Calculated properties

Calculations on a nearest-neighbor Al_C–V_C pair in diamond (carbon) (-1 charge state, S = 1, nearly D3d) with DD-PBE0 on HSE06 geometries yield a net spin on all the Al atoms of 0.05 electrons and a net spin on all the C atoms of 1.95 electrons.
Calculations on the band of the Al-N stretch of NH2 bonded to Al (mixed with the rock of NH2 bonded to Al; motion of the slab's own bonds; 4 modes per cell) at the reacting site before the step N-H* + Hf(NEtMe)4 → N-Hf(NEtMe)3* + HNEtMe on AlN(10-10) with NH2 and H coadsorbed one per site on all first-layer Al and N atoms respectively (0.9 nm² surface cell) with r2SCAN+rVV10 yield a harmonic wavenumber (intensity-weighted mean) of 730 cm-1 and a harmonic wavenumber with D in place of H of 675 cm-1.
With r2SCAN on HSE06 geometries, we obtain for a nearest-neighbor Al_Si–Mg_Si pair in β-trisilicon tetranitride (charge 0, spin 1/2, about C1 symmetry, nucleus: N with 2 Si at 1.73 Å and 1 Mg at 2.05 Å, with the most spin) (remark: in a test radical the isotropic part was over 25% off the all-electron value) an isotropic ¹⁴N hyperfine coupling a of 29.6 MHz and an axial ¹⁴N hyperfine coupling b (A∥ = a + 2b) of 25.2 MHz.
Calculations on a single Mn adatom on Ag(111) (unreacted with the surface) with RPBE (remark: the same calculation in r2SCAN+rVV10 missed its lab check) yield a binding energy against the free atom (positive if bound) of 1.41 eV.
Calculations on Na-In co-doped wurtzite ZnO with 16.7% Na and 16.7% In on the cation sites (unstressed single-domain crystal, disorder represented by a single Zn32Na8In8O48 quasirandom cell) with r2SCAN+rVV10 (remark: this method missed its lab check; the gap is narrow, which makes responses unsure) yield a piezoelectric constant d33 of 35.2 pm/V, a piezoelectric constant d31 of -14.5 pm/V, a piezoelectric constant d15 of -19.0 pm/V and a piezoelectric constant d33,f of a clamped film (along c) of 14.70 pm/V.
With hybrid DFT (HSE06), we obtain for carbon in place of oxygen plus added hydrogen close to where amorphous Al2O3 meets the (001) surface of bixbyite-phase In2O3 (6.2 Å deep in bixbyite-phase In2O3, relative to interface 1) (remark: one site in one model; includes a wider rearrangement of the stack; not checked against measurements) a binding energy (positive if bound) relative to a free H atom (charge +3 before and after) of 3.13 eV, a binding energy (positive if bound) relative to a free H atom (charge +2 before and after) of 2.50 eV and a binding energy (positive if bound) relative to a free H atom (Fermi level at the CBM of bixbyite In2O3) of 3.19 eV.
With ωB97M-V/SMD//B3LYP-D4, we obtain for the second intermediate in the aqueous cleavage of the Si-N bond of Si(OSiH3)(NH2)2-NHSiH3 (a cluster model of silicon oxynitride) by two HF (3 further explicit waters, etchant at 1 mol/L, its parts already together, associative path; at this point: adduct) a Si-N Wiberg bond order (bond to the leaving group) of 0.82, an intrinsic atomic orbital charge on the central Si of 1.83 e, an intrinsic atomic orbital charge on the leaving N of -1.17 e and a Si-F Wiberg bond order (new bond) of 0.48.
With PBE0-D3(BJ)//ωB97X-D3(BJ), we obtain for the gas-phase reaction of Ir(hfac)(CO)2 with CH3OH to give IrH(CH3O)(hfac)(CO)2 (hfac: hexafluoroacetylacetonate) (remark: the same calculation in ωB97M-V missed its lab check on transition metals' reaction enthalpies) a reaction enthalpy at 298 K of 33.7 kJ/mol.
Calculations on a nearest-neighbor Ba_Hf–Nb_Hf pair in monoclinic hafnium(IV) oxide (energetically preferred configuration in each charge state) with DD-r2SCAN (remark: the pair may not be bound; not checked against measurements) yield a relaxation volume (charge -3, Fermi level at the valence band top) of 22.4 Å³ and a relaxation volume (charge -3, Fermi level at the conduction band bottom) of 18.6 Å³.
With rev-vdW-DF2, we obtain for F penetration into CoSi(100) (Co/Si termination) (adsorbed fluorine at 5.1 atoms per nm² (4 per cell), only the most loosely bound atom leaving the adlayer, from its most favorable surface site to its most favorable site at most 2.15 Å below the surface) (remark: not checked against measurements; the saddle leads to a state with another adatom moved) an overall barrier (without zero-point energy) of 4.51 eV, a zero-point correction to the barrier of 0 eV and a rate prefactor (300 °C) of 9.9e+11 s⁻¹.
Calculations on the [Ce(C6H8N3O2)(H2O)7]2+ cation in aqueous media (tricapped trigonal prismatic, doublet, ligand bound by 1 amine N and 1 carboxyl O, protonated at ring N; ligand, in any protonation state: L-histidinate) with ωB97M-V/SMD//B3LYP-D4 with no outer waters yield a HOMO energy of -8.857 eV, a LUMO energy (may be a diffuse state) of 0.280 eV, a continuum solvation energy of -963.6 kJ/mol and a dipole moment (about the center of mass) of 24.41 D.
Calculations on Br⁻ loss from gaseous AlBr3(thf) upon electron attachment to leave AlBr2(thf) (thf: tetrahydrofuran) with CCSD(T)//ωB97X-D3(BJ) (remark: not checked against measurements) yield a thermochemical threshold energy at 0 K of 1.32 eV.
With PBEsol on r2SCAN+rVV10 geometries, we obtain for a free-standing (0001) film of 7 cation layers cut from wurtzite (P63mc) AlN (2×2 cell, with 3 × (OH⁻ added on the positive face and H⁺ added on the negative face), doped with 1 In for Al per 33 Å² cell, dopants in the outermost cation layer at the polarization's positive face) (remark: not checked against measurements; sensitive to the arrangement of H) a change on doping in the vacuum-level step (polarization's positive face minus polarization's negative face) of 0.04 eV.
With HSE06 (partly with r2SCAN force constants) + T-matrix and Boltzmann transport, we obtain for the Ir_Ge defect in zinc-blende GeSi (ordered cell, neutral defect with 1 unpaired spin, defect density 1e20 cm⁻³) (remark: the same calculation in r2SCAN missed its lab check; leaves out scattering by the defect's spin or reorientation; from a small supercell, whose images affect the defect strongly; the real, disordered material conducts heat much less well) a mean phonon-defect scattering rate from the force-constant change alone (0.5 THz) of 0.21 ns⁻¹, a mean phonon-defect scattering rate from the force-constant change alone (1 THz) of 6.1 ns⁻¹, a mean phonon-defect scattering rate from the force-constant change alone (1.5 THz) of 150 ns⁻¹, a mean phonon-defect scattering rate from the force-constant change alone (2 THz) of 170 ns⁻¹, a mean phonon-defect scattering rate from the force-constant change alone (3 THz) of 55 ns⁻¹ and a mean phonon-defect scattering rate from the force-constant change alone (4 THz) of 56 ns⁻¹.
With ωB97X-D3(BJ), we obtain for gaseous Mo(C2Me2)(CO)5⁻ (doublet, in loosely held pieces, anion of: (2-butyne)pentacarbonylmolybdenum) a shortest Mo-C distance of 1.935 Å.
With r2SCAN+rVV10, we obtain for a free-standing (100) film of 8 cation layers cut from tetragonal (P42/nmc) Hf0.5Zr0.5O2 (indexed on a 3.6 × 3.6 × 5.2 Å cell, Hf and Zr in alternate planes, with 1 HCl taken up on each face per 37 Å² cell) (remark: not checked against measurements) a surface stress along the cell's 5.18 Å edge (positive if tensile) of -1.19 N/m, a surface stress perpendicular to the cell's 5.18 Å edge (positive if tensile) of 1.82 N/m and a magnitude of the shear surface stress along the cell's 5.18 Å edge of 0.84 N/m.
Calculations on a C atom (in C5H13O2Si; bonded to 3 H and C) of reacted Si(nPr)(OMe)3 (split into C5H13O2Si (on W) and CH3O (on W)) on bare W(110) (coverage 0.67 per nm²) with r2SCAN ΔSCF on r2SCAN+rVV10 geometries (remark: not checked against measurements; other products may be lower; the hole is probably overscreened in this small cell; a charge-transfer final state, so the main line may lie higher) yield a core-level C 1s binding-energy shift (relative to C bonded to 3 H and C in gaseous Si(nPr)(OMe)3, after adding the adsorbate-free surface's work function) of -0.13 eV and a final-state (screening) part of the C 1s shift (relative to C bonded to 3 H and C in gaseous Si(nPr)(OMe)3, after adding the adsorbate-free surface's work function) of -1.08 eV.
Calculations on migration of H interstitials along the (101) twin boundary in TiSi2 with the C54 structure (with a the shortest axis and c the longest) with DFT-PBEsol (remark: not checked against measurements) yield a migration barrier (along [010]) of 0.50 eV, a migration barrier (along [-101]) of 0.49 eV, a migration barrier in the easiest direction minus the bulk's of 0.05 eV and a migration barrier in the easiest direction minus the bulk's, plus the segregation energy of 0.10 eV.
With RPBE//rev-vdW-DF2, we obtain for tmm adsorbed on Al/Ru-terminated RuAl(110) (tmm: trimethylenemethane) (remark: the same calculation in rev-vdW-DF2 missed its lab check) a formation energy (against CH4(g) and H2(g)) of 4.23 eV.
Calculations on diffusion of the interstitial F in bulk fluorite NiSi2 with RPBE (remark: not checked against measurements) yield a migration barrier of 0.91 eV.
With rev-vdW-DF2, we obtain for MoF6(a) → MoF5(a) + F(a) on Si-terminated Mo3Si(110) predosed to a coverage of 5.2 I atoms/nm² (supercell area of 1.35 nm²) a Mo-F distance in the transition state (breaking bond) of 3.33 Å, a magnitude of the transition state's imaginary frequency (rigid slab) of 26 cm-1, a net Bader charge on the adsorbate in the transition state of -1.38 e and a zero-point correction to the forward barrier of 0.00 eV.
Calculations on GaN with dual cation substitution by Ca (16.7%) and Hf (16.7%) in the layered-hexagonal (h-BN-type) phase, layers held planar (-2% biaxial strain relative to the wurtzite phase's (0001) plane, one Ga32Ca8Hf8N48 SQS cell) with DFT-PBEsol (remark: not checked against measurements) yield a lattice constant a of 3.282 Å and a lattice constant c of 5.409 Å.
Calculations on a 4-atom Au cluster on TiN(111), with a full layer of F in the places of the next N (unreacted with the surface) with DFT-PBEsol (remark: the same calculation in r2SCAN+rVV10 missed its lab check; a larger cell may hold a lower, longer shape; rests on an intact structure that is metastable against reacting with the surface; an idealized termination) yield an energy of the heaped or upright form less the flat-lying form of -0.08 eV.
With optB88-vdW on rev-vdW-DF2 geometries, we obtain for an ordered monolayer of the phosphonic acid C8H19O3P (R-PO(OH)2 → RPO3H* + ½ H2, R = octyl) on bare WC(0001), ending in W (remark: this kind of calculation missed its lab check) a packing density with the lowest energy per molecule (out of 3.42, 3.9 and 4.55) of 4.55 molecules/nm².